When MgNi2Ga [P42/mmc] is calculated with DFT (r2SCAN), the atomic volume is 12.7 Å^3/atom.

We ran PBE0 on SiP2O6F2 [P-3] ((0001)-plane biaxial strain: -0.75%) and found that its computed Eg^dir is 9.538 eV.

We ran DFT (r2SCAN) on Li2MgNi3H9 [P-3m1] and found that its atomic volume is 6.8 Å^3/atom.

We ran DFT (LDA) on Ca2MgPd4Al3 [P-4m2] (remark: doubtful: it includes the strain energy of another functional's geometry) and found that its ΔEf is -0.74 eV per atom.

We ran DFT-PBEsol on LaScAg2Cd2As4 [P3m1] and found that its computed band gap is 0.37 eV.

When Au2HgSiSe4 [Pmn21] is calculated with r2SCANh, the computed Eg^dir is 1.521 eV and the median of the energy distribution of optical transitions is 4.962 eV.

We ran DFT (r2SCAN) on Ag2Cu4Ni3Sn3 [P3m1] and found that its computed band gap is 0.00 eV.

When GaBSb2 [Aem2] is calculated with rev-vdW-DF2, the atomic volume is 21.8 Å^3/atom.

We ran HSE12s on Sc2Se3 [Fddd] (+3% uniaxial strain along [001], other dimensions held) and found that its computed Eg^dir is 1.600 eV. In experiments on unstrained Sc2Se3 (Fddd), the band gap is 2.13 eV.

When MnFe [P-6m2] (ordering with P-6m2 symmetry, 64% of pairs unlike) is calculated with DFT-PBEsol (remark: doubtful), the total magnetic moment per atom is 0.07 μB/atom.

When CdZnS2 [P3m1] is calculated with DFT-PBEsol, the atomic volume is 22.0 Å^3/atom.

When FeCu2 [Fmmm] (+1.5% (001) biaxial strain, out-of-plane dimension fixed) is calculated with DFT-PBEsol (remark: not the ground state), the avg. NN distance rNN is 2.511 angstrom, the shortest Cu–X distance (X in the first shell) is 2.511 angstrom and the distance from copper to the furthest atom in its first coordination sphere is 2.576 angstrom.